With r2SCAN, we obtain for an O atom (bonded to 1 In, 1 Ga and 2 Zn; to 1 In, 1 Ga and 1 Zn without the defect; 3.05 Å from the defect) at an O vacancy (charge 0; the missing O was bonded to 1 In and 2 Zn; nearest metals Zn at 1.6 Å, In at 1.8 Å, Zn at 2.1 Å, Zn at 3.8 Å and In at 4.0 Å) in low-density a-InGaZnO4 (ρ = 5.24 g/cm³) (remark: such values missed their lab check; a learned potential made the glass) a ¹⁷O quadrupole coupling constant (C_Q) of -3.89 MHz and an asymmetry parameter η of the electric field gradient tensor of 0.40.